Computed values

When the reaction Ga(CH3)3(g) → Ga(CH3)2* + CH3* (dissociative adsorption; Ga(CH3)2 goes to the P atom and CH3 to the Ga atom) at the two atoms of one dimer (bare Ga and bare P) on pristine mixed-dimer-terminated GaP(001)-2×4 (periodic surface cell, 2.36 nm²) is calculated with r²SCAN+rVV10, the length of the new Ga-P bond in the product is 2.30 Å and the length of the new C-Ga bond in the product is 1.99 Å.